Computed values

[transition-state theory on HSE06-D3(BJ)//r2SCAN+rVV10] amorphous SiO₂ film surface with an areal OH density of 4.1/nm², reaction O-[C5H13O2Si]* + Ru(EtCp)2 → O-Ru(EtCp)* + [C5H13O2Si]EtCp (Ru(EtCp)2 = bis(ethylcyclopentadienyl)ruthenium) at a full inhibitor layer of trimethoxy(propyl)silane (bound by Si(nPr)(OMe)3 + H* → SiC5H13O2* + CH4O; 2.8 per nm²), cell footprint 1.45 nm², gas pressure set to 10 Pa (remark: not checked against measurements; from a constrained structure, not a true saddle; one patch of a glass that a learned potential made; the slab has a lower form; with estimated vibrations): Arrhenius activation energy of the reaction from the adsorbed state (250 °C) = 6.09 eV, log10 of the rate constant of the reaction from the adsorbed state in s⁻¹ (250 °C) = -47.6, log10 of the reaction probability per collision (250 °C) = -60.6